First-principles data

## In₂GaP₂As in Imm2, Ga-site Sn (Sn_Ga), sublattice concentration 1/5
LDA results
computed gap between filled and empty levels: 0.000 eV

## Sn₅Si₇ in P1, neutral Si monovacancy (V_Si) (site 5 of 7), 24-atom host supercell, Sn-rich regime
GGA-PBEsol results
remark: doubtful
formation energy: 1.89 eV

## ReMoO₆, two-dimensional structure
AM05 results
remark: doubtful
work function: 6.40 eV

## TaTi₃ in Fm3̄m
LDA results
net magnetic moment: 0.00 μB/atom

## PtAuGe₈ in C222
GGA-PBEsol results
remark: doubtful
density of states within about 0.4 eV of the Fermi level: 0.355 states/eV per atom

## Cs₃BrI₂ in Cmmm
GGA-PBE results
hole mass (harmonic mean over directions): 0.901 m_e

## yttrium phosphide(001) slab in Fm3̄m, 16.8 Å thick layer
GGA-PBEsol results
surface energy: 0.85 J/m2

## ordered Ba₀.₇₅Sr₀.₂₅Si₂ in R32, neutral Si monovacancy (V_Si) (site 1 of 2), 24-atom supercell, referenced to the pure elements
PBE+D3(BJ) results
remark: doubtful: it includes the strain energy of another functional's geometry
formation energy: 1.17 eV

## ordered WS₁.₅Se₀.₅ in P3m1, W-site Fe (Fe_W) (next to 6 S), (0001)-oriented, in-plane biaxial strain of +1%, 1 of 8 sites doped
PBE+D3(BJ) results
net spin moment of the cell: 2 μB
largest spin moment on one atom: 1.799 μB

## Ge₂NI in Pmn2₁, two-dimensional structure, 2-layer
GGA-PBE results
electron affinity: 4.13 eV

## Al₃N₂As(100) slab in Imm2, 4.9 Å thick layer
PBE+D3(BJ) results
ionization energy: 5.02 eV

## AlBN₂ in P4̄m2
GGA-PBE results
remark: doubtful: the cell and its end members may not have kept one structure
energy of mixing from BN and AlN in the F-43m structure: 335.6 meV/atom

## Ir₄Pd(100) slab in C2/m, 4.0 Å thick layer
GGA-PBE results
mean distance to the nearest neighbour: 2.622 Å
distance between the film's outermost nuclei: 3.093 Å
shortest distance between two atoms: 2.576 Å

## LaPd2In in P63/mmc, (10-10) surface, 12.0 Å film
r²SCAN results
density of states within about 0.2 eV of the Fermi level: 0.594 states/eV per atom

## HfCd(110) slab in P4/nmm, 4.3 Å thick layer
GGA-PBEsol results
computed band gap: 0.00 eV

## VCo2Sn in Fm-3m, (110) surface, 8.4 Å film
GGA-PBEsol results
work function: 4.57 eV

## ordered Al₀.₇₅Ga₀.₂₅As in Pm3̄m
GGA-PBEsol results
volume: 18.2 Å³/atom

## HfMoO₅(100) slab in Pmn2₁, 7.7 Å thick layer
PBE0@PBE results
computed band gap: 4.53 eV

## ordered Cd₀.₄Zn₀.₆S(112̄0) slab in R3m, 7.8 Å thick layer
MACE-MPA-0 (machine-learned potential) results
surface energy: 0.31 J/m2

## cobalt, (101̄0) slab, ~11 Å thick, outermost Co replaced by Rh
GGA-PBEsol results
work function: 4.97 eV

## ordered ZnS₀.₅Te₀.₅ in R3m, Zn-site Cu (Cu_Zn) (next to 3 S and 1 Te), sublattice concentration 1/14
GGA-PBEsol results
substitution energy: 0.93 eV

## ordered GaSe₀.₅S₀.₅(100) slab in Pmn2₁, 9.3 Å thick layer
GGA-PBEsol results
computed smallest direct gap: 1.449 eV

## molybdenum(111) slab in Im3̄m, 8.1 Å thick layer
r²SCAN results
work function: 4.04 eV
experiment: work function 4.3 eV (single crystal, (111) face, thermionic emission)

## SrMg₃Se₄ in Pm3̄m
PET-OMAD-S (machine-learned potential) results
volume: 23.2 Å³/atom